First-principles data

Task: estimate the r2SCAN molecular dynamics result for the recoil ejection of F from the surface of initially bare diamond(100), with symmetric dimers (2×1), then modified (added F: 2.0 per nm²) (5.804 eV primary knock-on atom F in the topmost position, 1 F–C bond to the slab, directed along the normal toward vacuum, 1.01 nm² cell, 0 K, one simulation).
Answer: fluorine height increase Δh at 7.44 fs 0.53 Å, fluorine height increase Δh at 17.06 fs 1.06 Å, fluorine height increase Δh at 30.3 fs 1.57 Å and fluorine height increase Δh at 45.85 fs 2.07 Å